Computed values

AM05 predicts that Hg$_3$S$_2$Te (Cm) (remark: doubtful: it includes the strain energy of another functional's geometry) has a ΔE relative to the Imm2 configuration of 0.035 meV atom⁻¹.